First-principles data

r²SCAN+rVV10 gives AlLiPo₂ (space group No. 122) an Al 3p orbital occupancy per atom of 1.8, a mean energy of the filled aluminum 3p states measured from the valence band edge of -3.98 eV, a Po 6p orbital occupancy per atom of 4.6 and a mean energy of the filled polonium 6p states measured from the valence band edge of -1.77 eV.